Within PBEsol, Pd₅In₂Cu (I4/mmm) is found to have a shear modulus (VRH average) of 58.04 GPa, a Young's modulus (Voigt–Reuss–Hill average) of 156.1 GPa, a second-order elastic constant C11 of 249.5 GPa, a second-order elastic constant C12 of 101.4 GPa, a second-order elastic constant C13 of 149.5 GPa and a second-order elastic constant C33 of 208.2 GPa.